DFT results

Within r²SCAN, Ag2BaHfS4 (I222) is found to have a static dielectric constant of 12.7.
Within PBEsol, YLuO2H2 (P-4m2) is found to have a static dielectric constant of 15.8.
Br6MgSn (R-3) ((0001) in-plane biaxial strain of +1.5%) was studied in PBEsol (remark: doubtful), where its static dielectric constant equals 12.4.
C3Lu2N6 (R-3c) (+1.6% [1-100] uniaxial strain, lateral dimensions fixed) was studied in r²SCAN, where its static dielectric constant equals 8.5.
CdMgTe2 (Pm) was studied in r²SCAN, where its static dielectric constant equals 8.2.
CsS2Sc (P-3m1) was studied in PBEsol, where its static dielectric constant equals 16.1.
Cs4Na4Po3Te (I4mm) was studied in PBEsol, where its static dielectric constant equals 9.1.
MgS3SeZn3 (R3m) was studied in r²SCAN, where its static dielectric constant equals 8.2.
Within r2SCAN+D3(BJ)-ATM, Na3AlAs2 (Ibam) is found to have a static dielectric constant of 13.8.
Cl5NbRb2Se (I4mm) (at a pressure of 4 GPa) was studied in r2SCAN+D3(BJ), where its static dielectric constant equals 7.1.
Within PBEsol, chalcopyrite CdP2Si ((100) in-plane biaxial strain of +1%) is found to have a static dielectric constant of 13.5.
Be3HgS2Se2 (Pmm2) ((001) in-plane biaxial strain of +0.8%) was studied in PBEsol, where its static dielectric constant equals 13.1.